Simulation summary

## NaPu(CO3)2 in Pmc2_1, orthorhombic
r²SCAN shifted to the HSE06 gap results
onset of direct absorption at 1 per μm: 3.57 eV
calculated onset above band gap: 0.24 eV
onset of direct absorption at 10 per μm: 6.27 eV
direct absorption at 589 nm: 0.00 per μm
efficiency of an ideal solar cell 0.5 μm thick by direct absorption: 0.8 %

## Ba2Au2SbAs in P-6m2, hexagonal
r²SCAN+rVV10 results
field gradient Vzz (Ba): -1.72 ×10²¹ V/m²
field gradient's asymmetry (Ba): 0.00
quadrupole coupling size (Ba): 9.82 MHz
highest NQR line (Ba): 4.91 MHz
field gradient Vzz (Sb): -22.0 ×10²¹ V/m²
field gradient's asymmetry (Sb): 0.00

## CsV(PO4)2 in C2/m, monoclinic
r2SCAN meta-GGA results
distance to the next valence band: 0.17 eV

## YNiIr in Imma, orthorhombic
r2SCAN meta-GGA results
elastic constant (C11): 246 GPa
elastic constant (C12): 117 GPa
elastic constant (C13): 141 GPa
elastic constant (C22): 289 GPa
elastic constant (C23): 130 GPa
elastic constant (C33): 232 GPa